According to r2SCAN+rVV10 with HSE06 band edges, Pca21 ZrO2(210) on Pmc21 AlGaN2(100) [wurtzite (11-20)] has a hole barrier from ZrO₂ into AlGaN₂ of -1.28 eV and an electron barrier from AlGaN₂ into ZrO₂ of -0.17 eV. At the r2SCAN+rVV10 with HSE06 band edges level, a rhombohedral LaCuO₂(011̄2)/tetragonal Sr₂TiO₄(001) junction shows a hole barrier from LaCuO₂ into Sr₂TiO₄ of 0.64 eV and an electron barrier from Sr₂TiO₄ into LaCuO₂ of 0.93 eV. At the r2SCAN+rVV10 with HSE06 band edges level, a cubic GaAs(110)/cubic KBr(110) junction shows a hole barrier from GaAs into KBr of 2.54 eV and an electron barrier from KBr into GaAs of -1.67 eV. According to r2SCAN+rVV10, a tetragonal CdSiAs₂(101)/tetragonal MgSiAs₂(101) junction, lattice match 2 (remark: not checked against measurements) has a hole barrier from CdSiAs₂ into MgSiAs₂ of 0.38 eV and an electron barrier from MgSiAs₂ into CdSiAs₂ of 0.05 eV. At the r2SCAN+rVV10 with HSE06 band edges level, an orthorhombic Zn₂SnO₄(001) [spinel (100)]/tetragonal ZnGa₂Te₄(100) junction shows a hole barrier from Zn₂SnO₄ into ZnGa₂Te₄ of -0.81 eV and an electron barrier from ZnGa₂Te₄ into Zn₂SnO₄ of 0.46 eV. At the r2SCAN+rVV10 with HSE06 band edges level, F-43m SiGe(110) on Pnma YScO3(100) shows a hole barrier from SiGe into YScO₃ of 3.84 eV and an electron barrier from YScO₃ into SiGe of -1.45 eV. According to r2SCAN+rVV10 with HSE06 band edges, a chalcopyrite MgGeAs₂(110)/tetragonal AlInP₂(100) [zincblende (110)] junction (remark: not checked against measurements) has a hole barrier from MgGeAs₂ into AlInP₂ of 0.36 eV and an electron barrier from AlInP₂ into MgGeAs₂ of -0.32 eV. According to r2SCAN+rVV10 with HSE06 band edges, Pn-3m Cu2O(110) on P21/m HfS3(001) has a hole barrier from Cu₂O into HfS₃ of 0.18 eV and an electron barrier from HfS₃ into Cu₂O of 0.20 eV. According to r2SCAN+rVV10 with HSE06 band edges, Fm-3m HfO2(110) on Pna21 MgGeN2(010) has a hole barrier from HfO₂ into MgGeN₂ of -1.28 eV and an electron barrier from MgGeN₂ into HfO₂ of -0.02 eV. At the r2SCAN+rVV10 with HSE06 band edges level, a trigonal CaMg₂As₂(101̄1)/SiO₂(100) (P4₁2₁2) junction shows a hole barrier from CaMg₂As₂ into SiO₂ of 4.26 eV and an electron barrier from SiO₂ into CaMg₂As₂ of -1.45 eV. At the r2SCAN+rVV10 with HSE06 band edges level, an orthorhombic MgB₇(010)/orthorhombic BaZnF₄(010) junction shows a hole barrier from MgB₇ into BaZnF₄ of 5.43 eV and an electron barrier from BaZnF₄ into MgB₇ of 0.42 eV. At the r2SCAN+rVV10 with HSE06 band edges level, P4/ncc Sr3SiO5(110) on Fm-3m Rb2Se(111) shows a hole barrier from Sr₃SiO₅ into Rb₂Se of -1.01 eV and an electron barrier from Rb₂Se into Sr₃SiO₅ of 1.97 eV. According to HSE, I-42d ZnGeAs2(110) on P-4m2 Si3Ge(112) [diamond structure (110)] (remark: not checked against measurements) has a hole barrier from ZnGeAs₂ into Si₃Ge of -0.06 eV and an electron barrier from Si₃Ge into ZnGeAs₂ of 0.15 eV. At the r2SCAN+rVV10 with dielectric-dependent hybrid r2SCAN band edges level, a cubic CdS(110)/tetragonal AlInP₂(100) [zincblende (110)] junction (remark: not checked against measurements) shows a hole barrier from CdS into AlInP₂ of -1.13 eV and an electron barrier from AlInP₂ into CdS of -0.90 eV. According to r2SCAN+rVV10 with dielectric-dependent hybrid r2SCAN band edges, a cubic GaN(111)B/SiC(111)A (F4̄3m) junction, lattice match 4 (remark: not checked against measurements) has a hole barrier from GaN into SiC of -1.45 eV and an electron barrier from SiC into GaN of -0.55 eV. When the interface of GaN with SiC is measured, the valence band offset is 0.48 eV (in size, (0001) face, type II, capacitance-voltage). When the interface of SiC with GaN is measured, the conduction band offset is 0.62 eV (in size, on 6H-SiC, type-II). According to r2SCAN+rVV10 with HSE06 band edges, a cubic ZrO₂(110)/orthorhombic BaI₂(100) junction has a hole barrier from ZrO₂ into BaI₂ of -0.05 eV and an electron barrier from BaI₂ into ZrO₂ of 1.05 eV. According to r2SCAN+rVV10 with HSE06 band edges, an orthorhombic Zr₃N₄(100)/monoclinic TiS₃(101) junction has a hole barrier from Zr₃N₄ into TiS₃ of -1.17 eV and an electron barrier from TiS₃ into Zr₃N₄ of -0.31 eV. At the r2SCAN+rVV10 with HSE06 band edges level, an orthorhombic BaTiO₃(100)/cubic ZnGa₂O₄(100) junction shows a hole barrier from BaTiO₃ into ZnGa₂O₄ of 1.77 eV and an electron barrier from ZnGa₂O₄ into BaTiO₃ of 0.87 eV. According to r2SCAN+rVV10 with HSE06 band edges, a cubic CdS(110)/TiO₂(110) (P4₂/mnm) junction has a hole barrier from CdS into TiO₂ of 1.96 eV and an electron barrier from TiO₂ into CdS of 0.69 eV. According to r2SCAN+rVV10 with HSE06 band edges, a TiSi2-type RuAl₂(001)/cubic ZrO₂(111) junction has a hole barrier from RuAl₂ into ZrO₂ of 4.14 eV and an electron barrier from ZrO₂ into RuAl₂ of -0.26 eV. At the r2SCAN+rVV10 with HSE06 band edges level, I4/mmm Ba2ZnN2(001) on P21/c As2Se3(010) shows a hole barrier from Ba₂ZnN₂ into As₂Se₃ of 1.07 eV and an electron barrier from As₂Se₃ into Ba₂ZnN₂ of 0.29 eV. According to r2SCAN+rVV10 with HSE06 band edges, a monoclinic Ta₂O₅(100)/4H SiC(112̄0) junction has a hole barrier from Ta₂O₅ into SiC of -2.15 eV and an electron barrier from SiC into Ta₂O₅ of -0.61 eV. At the r2SCAN+rVV10 with HSE06 band edges level, a rhombohedral SrCN₂(011̄2)/cubic AlAs(110) junction shows a hole barrier from SrCN₂ into AlAs of -2.45 eV and an electron barrier from AlAs into SrCN₂ of -0.03 eV. According to r2SCAN+rVV10 with HSE06 band edges, a hexagonal SrAgP(101̄2)/tetragonal Ca₄As₂O(001) junction has a hole barrier from SrAgP into Ca₄As₂O of 1.38 eV and an electron barrier from Ca₄As₂O into SrAgP of 0.46 eV. At the r2SCAN+rVV10 with HSE06 band edges level, a monoclinic SrNb₂O₆(101)/monoclinic Te₂O₅(001) junction shows a hole barrier from SrNb₂O₆ into Te₂O₅ of -0.08 eV and an electron barrier from Te₂O₅ into SrNb₂O₆ of 1.09 eV. According to r2SCAN+rVV10 with HSE06 band edges, I-4 ZnGa2S4(100) on Cmc21 Zn2PN3(100) has a hole barrier from ZnGa₂S₄ into Zn₂PN₃ of -2.41 eV and an electron barrier from Zn₂PN₃ into ZnGa₂S₄ of -3.04 eV. At the r2SCAN+rVV10 with HSE06 band edges level, Fddd Sc2S3(001) on R-3m Cs2O(0001) shows a hole barrier from Sc₂S₃ into Cs₂O of -1.20 eV and an electron barrier from Cs₂O into Sc₂S₃ of -1.54 eV. At the HSE level, I-42d ZnSnAs2(100) on Fd-3m Ge(100), fit 3 (remark: this method missed its lab check) shows a hole barrier from ZnSnAs₂ into Ge of -0.28 eV and an electron barrier from Ge into ZnSnAs₂ of -0.33 eV. At the r2SCAN+rVV10 with HSE06 band edges level, an orthorhombic Ba₃P₄(010)/post-perovskite CaPtO₃(010) junction shows a hole barrier from Ba₃P₄ into CaPtO₃ of 1.18 eV and an electron barrier from CaPtO₃ into Ba₃P₄ of -0.86 eV. According to r2SCAN+rVV10 with HSE06 band edges, a tetragonal BaCu₂O₂(001)/cubic BeS(110) junction has a hole barrier from BaCu₂O₂ into BeS of 1.01 eV and an electron barrier from BeS into BaCu₂O₂ of -0.48 eV. At the r2SCAN+rVV10 with dielectric-dependent hybrid r2SCAN band edges level, I-42d CuGaS2(103) on I-42d CuAlS2(103), fit 4 (remark: not checked against measurements) shows a hole barrier from CuGaS₂ into CuAlS₂ of 0.39 eV and an electron barrier from CuAlS₂ into CuGaS₂ of -0.76 eV. According to r2SCAN+rVV10 with HSE06 band edges, a cubic GaN(100)/cubic BaTe(100) junction has a hole barrier from GaN into BaTe of -0.80 eV and an electron barrier from BaTe into GaN of 0.16 eV.